First-principles data

compound; case; functional; remark; result
clean In0.5Ga0.5As(110) surface; Cl atom (bonded to As and In of the surface) of reacted ClF3 (split into Cl (on As and In), F (on Ga), F (on In) and F (on Ga and In)), coverage 0.69 per nm²; r2SCAN ΔSCF on r2SCAN+rVV10 geometries; "not checked against measurements; the alloy is an ordered stand-in; other products may be lower"; "core-level Cl 2p3/2 binding-energy shift (relative to Cl bonded to 3 F in gaseous ClF3) -9.02 eV; initial-state part of the Cl 2p3/2 shift (relative to Cl bonded to 3 F in gaseous ClF3) -5.58 eV; final-state (screening) part of the Cl 2p3/2 shift (relative to Cl bonded to 3 F in gaseous ClF3) -3.44 eV"
clean TiN(100) surface; "Cl atom (bonded to Ti of the surface; one of 2 alike) of reacted WCl6 (split into Cl4W (on N and Ti) and 2 × Cl (on Ti)), coverage 0.86 per nm²"; PBEsol ΔSCF on r2SCAN+rVV10 geometries; "not checked against measurements; other products may be lower"; core-level Cl 2p3/2 binding-energy shift (relative to Cl bonded to W in gaseous WCl6, after adding the adsorbate-free surface's work function) -4.96 eV
bare anatase TiO2(101); "Cl atom (bonded to Al, and to Ti of the surface; one of 2 alike) of intact adsorbed AlCl3, coverage 0.86 per nm²"; PBEsol ΔSCF on r2SCAN+rVV10 geometries; not checked against measurements; core-level Cl 2p3/2 binding-energy shift (relative to Cl bonded to Al in gaseous AlCl3) -1.99 eV
hydroxylated m-HfO2(-111) with 2.3 terminal OH, 2.3 bridging OH and 2.3 H2O per nm²; Cl atom (bonded to Hf, and to Hf of the surface) of intact adsorbed HfCl4, coverage 0.76 per nm²; HSE06 ΔSCF on r2SCAN+rVV10 geometries; "not checked against measurements; a bond of the surface opens"; core-level Cl 2p3/2 binding-energy shift (relative to Cl bonded to Hf in gaseous HfCl4) -2.14 eV
OH-terminated α-cristobalite SiO2(101) bearing 4.9 single Si–OH groups per square nanometer; "Cl atom (in Cl3V; bonded to V) of the adsorbed product of the step O-H* + VCl4 → O-VCl3* + HCl, coverage 0.61 per nm²"; HSE06 ΔSCF on r2SCAN+rVV10 geometries; "not checked against measurements; the product may have lower forms"; core-level Cl 2p3/2 binding-energy shift (relative to Cl bonded to H in gaseous HCl) -3.16 eV
bare Cu(111) slab; "Cl atom (bonded to Al, and to Cu of the surface; one of 2 alike) of intact adsorbed AlMeCl2, coverage 1.14 per nm²"; RPBE ΔSCF on r2SCAN+rVV10 geometries; not checked against measurements; core-level Cl 2p3/2 binding-energy shift (relative to Cl bonded to Al in gaseous AlMeCl2, after adding the adsorbate-free surface's work function) -2.60 eV
AlN(10-10), with one F on each top Al and one H on each top N; "Cl atom (bonded to Al of the surface; accepting an H bond from N) of reacted SiH2Cl2 (split into ClFH2Si (with F from the slab, with no bond to the surface) and Cl (on Al)), coverage 1.08 per nm²"; r2SCAN ΔSCF on r2SCAN+rVV10 geometries; "not checked against measurements; other products may be lower"; "core-level Cl 2p3/2 binding-energy shift (relative to Cl bonded to Si in gaseous SiH2Cl2) -1.22 eV; initial-state part of the Cl 2p3/2 shift (relative to Cl bonded to Si in gaseous SiH2Cl2) 0.13 eV; final-state (screening) part of the Cl 2p3/2 shift (relative to Cl bonded to Si in gaseous SiH2Cl2) -1.35 eV"
Si0.5Ge0.5(100)-(2×1), with one H on each dimer atom; "Cl atom (in Cl3Ti; bonded to Ti; one of 3 alike) of the adsorbed product of the step Si-H* + TiCl4 → Si-TiCl3* + HCl, coverage 0.82 per nm²"; PBEsol ΔSCF on r2SCAN+rVV10 geometries; "not checked against measurements; one random arrangement of the alloy; the product may have lower forms; less sure, as electrons probably drifted into a level that the hole pulls down"; core-level Cl 2p3/2 binding-energy shift (relative to Cl bonded to Ti in gaseous TiCl4) -2.25 eV
hydroxylated α-Al2O3(0001) surface with 15.3 bridging OH groups per nm²; "Cl atom (in Cl3HOW; bonded to W; one of 3 alike) of the adsorbed product of the step O-WCl4* + H2O → O-WCl3(OH)* + HCl (earlier: WCl5 binds at O-H and loses Cl as HCl), coverage 0.73 per nm²"; HSE06 ΔSCF on r2SCAN+rVV10 geometries; "not checked against measurements; the product may have lower forms"; core-level Cl 2p3/2 binding-energy shift (relative to Cl bonded to H in gaseous HCl) -5.22 eV
clean (-111) face of ZrO2 in the monoclinic phase; "Cl atom (bonded to Si; 1.9 Å above the adsorbate-free surface's top heavy atom) of intact adsorbed SiCl4, coverage 0.75 per nm²"; HSE06 ΔSCF on r2SCAN+rVV10 geometries; "not checked against measurements; at best metastable, as a reacted form is lower"; core-level Cl 2p3/2 binding-energy shift (relative to Cl bonded to Si in gaseous SiCl4) -2.64 eV
Si(100)-(2×1) with the dangling bond of every dimer atom saturated by one Cl; "Cl atom (in Cl2Si; bonded to Si; one of 2 alike) of reacted SiCl2 (turned into Cl3Si (with Cl from the slab, on Si)), coverage 0.85 per nm²"; PBEsol ΔSCF on r2SCAN+rVV10 geometries; "not checked against measurements; other products may be lower"; core-level Cl 2p3/2 binding-energy shift (relative to Cl bonded to Si in gaseous SiCl2) -1.17 eV
fluorinated hexagonal (wurtzite) ZnO(10-10) with a surface F density of 11.9 nm⁻²; "Cl atom (in Cl4Ta; bonded to Ta; one of 2 alike) of reacted TaCl5 (split into Cl4Ta (on F, O and Zn) and Cl (on Zn)), coverage 0.75 per nm²"; r2SCAN ΔSCF on r2SCAN+rVV10 geometries; "not checked against measurements; the surface is metastable, as it has a lower form; other products may be lower"; "core-level Cl 2p3/2 binding-energy shift (relative to Cl bonded to Ta in gaseous TaCl5, a mean over 5 such atoms) -0.22 eV; initial-state part of the Cl 2p3/2 shift (relative to Cl bonded to Ta in gaseous TaCl5, a mean over 5 such atoms) 0.90 eV; final-state (screening) part of the Cl 2p3/2 shift (relative to Cl bonded to Ta in gaseous TaCl5, a mean over 5 such atoms) -1.12 eV"
bare diamond(100), with symmetric dimers (2×1); Cl atom (bonded to C of the surface) of reacted BCl3 (split into BCl2 (on C) and Cl (on C)), coverage 0.99 per nm²; HSE06 ΔSCF on r2SCAN+rVV10 geometries; "not checked against measurements; other products may be lower"; core-level Cl 2p3/2 binding-energy shift (relative to Cl bonded to B in gaseous BCl3) -1.72 eV
bare Al(111) slab; "Cl atom (in Cl4W; bonded to W, and to Al of the surface; one of 2 alike) of the adsorbed product of the step WCl5 → WCl4* + Cl*, coverage 0.91 per nm²"; RPBE ΔSCF on r2SCAN+rVV10 geometries; "not checked against measurements; the product may have lower forms"; core-level Cl 2p3/2 binding-energy shift (relative to Cl bonded to H in gaseous HCl, after adding the adsorbate-free surface's work function) -4.33 eV
bare RuAl(110); Cl atom (bonded to Ta) of intact adsorbed TaCl5, coverage 1.00 per nm²; RPBE ΔSCF on r2SCAN+rVV10 geometries; "not checked against measurements; at best metastable, as a reacted form is lower; a charge-transfer final state, so the main line may lie higher"; core-level Cl 2p3/2 binding-energy shift (relative to Cl bonded to Ta in gaseous TaCl5, a mean over 5 such atoms, after adding the adsorbate-free surface's work function) -3.57 eV
bare W(110) slab; "Cl atom (in Cl3Ti; bonded to Ti, and to W of the surface; one of 2 alike) of the adsorbed product of the step TiCl4 → TiCl3* + Cl*, coverage 0.88 per nm²"; r2SCAN ΔSCF on r2SCAN+rVV10 geometries; "not checked against measurements; the product may have lower forms"; "core-level Cl 2p3/2 binding-energy shift (relative to Cl bonded to Ti in gaseous TiCl4, after adding the adsorbate-free surface's work function) -2.17 eV; initial-state part of the Cl 2p3/2 shift (relative to Cl bonded to Ti in gaseous TiCl4, after adding the adsorbate-free surface's work function) 0.26 eV; final-state (screening) part of the Cl 2p3/2 shift (relative to Cl bonded to Ti in gaseous TiCl4, after adding the adsorbate-free surface's work function) -2.43 eV"
Ru(0001)-p(2×2)-O (θ = 1/4, hcp sites); "Cl atom (bonded to W; one of 2 alike) of intact adsorbed WOCl4, coverage 0.99 per nm²"; PBEsol ΔSCF on r2SCAN+rVV10 geometries; "not checked against measurements; at best metastable, as a reacted form is lower"; core-level Cl 2p3/2 binding-energy shift (relative to Cl bonded to W in gaseous WOCl4, after adding the adsorbate-free surface's work function) -2.68 eV
θ-TaN(0001), with a full layer of NH in the places of the next N; "Cl atom (in ClMoO2; bonded to Mo; accepting 2 H bonds from N) of the adsorbed product of the step N-H* + MoO2Cl2 → N-MoO2Cl* + HCl, coverage 1.12 per nm²"; RPBE ΔSCF on r2SCAN+rVV10 geometries; "not checked against measurements; an idealized termination; the program warned about the relaxation's electronic state; the slab is probably too thin, so it may be 0.4 eV off; the product may have lower forms"; core-level Cl 2p3/2 binding-energy shift (relative to Cl bonded to Mo in gaseous MoO2Cl2, after adding the adsorbate-free surface's work function) -4.57 eV
hydroxyl-covered hexagonal La2O3(0001) bearing 10.0 OH groups per square nanometer; "Cl atom (in AlClHO; bonded to Al; accepting an H bond from O) of the adsorbed product of the step O-AlMeCl* + H2O → O-AlCl(OH)* + CH4 (earlier: AlMe2Cl monomer binds at O-H and loses Me as CH4), coverage 0.83 per nm²"; HSE06 ΔSCF on r2SCAN+rVV10 geometries; "not checked against measurements; one of several forms of this termination; the surface is metastable, as it has a lower form; the product may have lower forms; a little less sure, as it converged slowly"; core-level Cl 2p3/2 binding-energy shift (relative to Cl bonded to Al in gaseous AlMe2Cl) -2.35 eV
bare zinc-blende ZnS(110); "Cl atom (in Cl3Si; bonded to Si; one of 2 alike) of reacted SiCl4 (split into Cl3Si (on S and Zn) and Cl (on Zn)), coverage 0.82 per nm²"; PBEsol ΔSCF on r2SCAN+rVV10 geometries; "not checked against measurements; other products may be lower"; core-level Cl 2p3/2 binding-energy shift (relative to Cl bonded to Si in gaseous SiCl4) -1.64 eV
gaseous carbon tetrachloride (CCl4); "Cl atom (bonded to C; one of 4 alike), isolated molecule"; all-electron r2SCAN ΔSCF on r2SCAN+rVV10 geometries; -; core-level Cl 2p3/2 binding-energy shift (relative to Cl bonded to H in gaseous HCl) -0.48 eV
beta-Si3N4 (0001) (clean surface); "Cl atom (in Cl4Si2; bonded to Si) of reacted Si2Cl6 (split into Cl4Si2 (on N and Si) and 2 × Cl (on Si)), coverage 0.67 per nm²"; r2SCAN ΔSCF on r2SCAN+rVV10 geometries; "not checked against measurements; the surface is metastable, as it has a lower form; other products may be lower"; "core-level Cl 2p3/2 binding-energy shift (relative to Cl bonded to Si in gaseous Si2Cl6) -0.84 eV; initial-state part of the Cl 2p3/2 shift (relative to Cl bonded to Si in gaseous Si2Cl6) 0.34 eV; final-state (screening) part of the Cl 2p3/2 shift (relative to Cl bonded to Si in gaseous Si2Cl6) -1.18 eV"